| compound | case | theory | remark | C_Q(⁶⁷Zn) [MHz] |
|---|---|---|---|---|
| reduced-density amorphous InGaZnO₄ (ρ = 5.53 g cm⁻³) | Zn atom (bonded to 4 O at 1.85 to 2.06 Å), quenched sample no. 7, free of defects | r²SCAN with semicore states | such values missed their lab check; a learned potential made the glass | -26.3 |